With MACE-MPA-0 (machine-learned potential), we obtain for a (10-10) slab of stage-1 LiC6 (11.2-Å-thick slab) a surface energy γ of 3.7 J/m^2.
With SevenNet-0 (machine-learned potential), we obtain for a (100) slab of Hf3Si2 (P4/mbm, tetragonal) (10.5-Å-thick slab) a surface energy γ of 2.4 J/m^2.
Calculations on a (001) slab of TiO2 (Pnma, orthorhombic) (13.6-Å-thick slab) with AM05 (remark: doubtful: it includes the strain energy of another functional's geometry) yield a surface energy γ of 0.9 J/m^2. Measurements on TiO2 (rutile, P42/mnm) find a mean surface energy of 2.2 J/m² (anhydrous surface).
With PET-MAD-S 1.6 (machine-learned potential), we obtain for the (11-20) surface of TaNbC2 (P-6m2) (3.7 Å film) a surface energy γ of 2.6 J/m^2.